Computed values

Formula; Symmetry; System; Functional; Remark; Result
gas-phase reaction ZnCpMe → ZnCp + Me; -; -; r2SCAN-D4//PBE0-D3(BJ); the same calculation in ωB97M-V missed its lab check; BDE_298 281.9 kJ mol⁻¹
amorphous phase of In-Ga-Zn-O with 2:2:1 cation stoichiometry; -; O atom (bonded to 1 In and 2 Ga at 1.87 to 2.33 Å), pristine, quenched model 3; r2SCAN; "such values missed their lab check; a learned potential made the glass"; "¹⁷O quadrupole coupling constant (C_Q) 3.78 MHz; quadrupolar asymmetry 0.52"
amorphous In-Zn oxide (In:Zn = 1:1); -; "O atom (bonded to 2 In and 1 Zn; 3.21 Å from the defect) at an O vacancy (charge 0; the missing O was bonded to 3 In; nearest metals In at 1.8 Å, In at 1.9 Å, In at 2.7 Å, Zn at 3.0 Å and Zn at 3.3 Å)"; HSE06 on r2SCAN geometries; "such values missed their lab check; a learned potential made the glass"; ¹⁷O quadrupole coupling constant (C_Q) 3.99 MHz
bare Cu(111) vs. a-SiO2 (4.1 OH/nm²); -; "initial uptake of isopropoxodimethylaluminium after the inhibitor acetylacetone (enol) (100 Pa; a layer with a one-molecule gap in each cell wherever it stays), precursor partial pressure 10 Pa"; transition-state theory on r2SCAN+rVV10 (no better than guessing on published processes); "this method missed its lab check on sticking probabilities; first steps on ideal surfaces, not a film's selectivity; one patch of a glass that a learned potential made; the limits are for a further step that takes 1 s or no time; the reference surface relaxed to a lower form; the slab has a lower form; this approach missed its lab check on selectivity; uptake on Cu(111) is rough; uptake on SiO2 may be too high"; "minimum log10 ratio of the uptake rate on Cu(111) to that on SiO2 at 250 °C -6.7; minimum log10 ratio of the uptake rate on Cu(111) to that on SiO2 at 350 °C -8.6; upper estimate of log10 of the uptake rate on Cu(111) relative to SiO2 at 250 °C 0.0; upper estimate of log10 of the uptake rate on Cu(111) relative to SiO2 at 350 °C 0.0"
antipolar Pbca polymorph of Hf0.5Zr0.5O2 co-substituted with yttrium (6.25% of metal sites) and titanium (3.12% of metal sites) and compensated by oxygen vacancies (1.56% of oxygen sites); -; relaxed lattice parameters and positions (zero stress), one Zr15Hf14Y2TiO63 SQS, no configurational averaging; r2SCAN; not checked against measurements; calculated bandgap energy (counting any defect levels) 3.63 eV
a single Ir adatom on fcc Co(100); -; -; RPBE; the same calculation in r2SCAN+rVV10 missed its lab check on barriers; Ea for hopping along the fast-diffusion direction 1.004 eV
a-InGaZnO4 cooled at a rate of 3 × 10¹² K/s; -; "Zn atom (bonded to 4 O; 3.51 Å from the defect) at interstitial H (charge -1; as H on metal; nearest metals Zn at 1.8 Å, In at 1.9 Å, Zn at 2.5 Å, In at 3.4 Å and Zn at 3.5 Å)"; r2SCAN; "such values missed their lab check; a learned potential made the glass; usually not the lowest form at this charge; includes a lasting rearrangement of the glass"; "⁶⁷Zn NQCC (C_Q) -11.9 MHz; quadrupolar asymmetry 0.46"
α-cristobalite SiO2(101) with 4.9 OCH3 per nm²; -; recoil ejection of O(CH3) from the surface, T = 0 K, supercell area 1.63 nm², one trajectory following a 7.224 eV outward normal recoil of the whole O(CH3) species, with its O atom 1.83 Å deeper than the topmost atom and 1 O–Si bond to the surface; r2SCAN molecular dynamics; -; "vertical displacement of O(CH3) at 7.94 fs 0.500 Å; vertical displacement of O(CH3) at 18.71 fs 1.05 Å; vertical displacement of O(CH3) at 32.19 fs 1.52 Å; vertical displacement of O(CH3) at 54.69 fs 2.01 Å; vertical displacement of O(CH3) at 89.19 fs 2.52 Å; vertical displacement of O(CH3) at 132.69 fs 3.02 Å"
clean AlN(10-10); -; C atom (bonded to 2 C and O) of intact adsorbed acetylacetone (enol), adsorbate coverage of 1.08 per nm²; r2SCAN on r2SCAN+rVV10 geometries; at best metastable, as a reacted form is lower; "C Bader charge (ground state) 0.45 e; Bader charge on C in the core-hole state, including the charge of the hole -0.61 e; change in adsorbate Bader electron population from the ground state to the core-hole state (overestimates electron transfer) 0.24"
loss of one H atom from adsorbed C2H5 to the surface, forming CH3CH* and H*, on Al-terminated Al3Ta(110); -; -; RPBE//rev-vdW-DF2; -; activation energy from the adsorbed reactant 1.90 eV
electron-impact ion-pair formation from gas-phase Sr(O2CH)2 yielding Sr(O2CH)⁺ and O2CH⁻; -; -; ωB97M-V//ωB97X-D3(BJ); not checked against measurements; Eth (thermochemical, 0 K) 7.28 eV
Mo; Im-3m, No. 229; free-standing (110) slab, 1.12 nm thick,, 5 atomic layers thick, top surface covered by an ordered fluorine overlayer at 7.1 atoms nm⁻²; r2SCAN; -; "F height above the topmost atom of the film 1.54 Å; shortest F(ads)–Mo interatomic distance 2.10 Å"